Calculated properties

| formula | space group | system | measured | method | remark | bulk modulus [GPa] |
|---|---|---|---|---|---|---|
| Ni3SO6 | #146 | - | - | SevenNet-0 (machine-learned potential) | not the ground state | 174 |
| Zr4CoIr3Sb4 | P-43m | - | - | DFT (LDA) | - | 176 |
| CdZnSSe | #25 | - | - | DFT (r2SCAN) | - | 63 |
| CdS | #186 | in the CdSe lattice | unstrained CdS (hexagonal, P63mc): bulk modulus = 61.4 GPa (single crystal, 293 K, Reuss value from single-crystal elastic constants) | DFT (r2SCAN) | - | 32 |
| InGaAsBi | #25 | - | - | WC | - | 47 |
| HfWO5 | #12 | Cm-ordered, unlike-pair fraction 86% | - | PET-OMat-S (machine-learned potential) | - | 190 |
| ScVNi2 | P4/mmm | - | - | SevenNet-l3i5 (machine-learned potential) | - | 162 |
| HfZrGeSiO8 | P-1 | - | - | PET-MAD-S 1.6 (machine-learned potential) | - | 243 |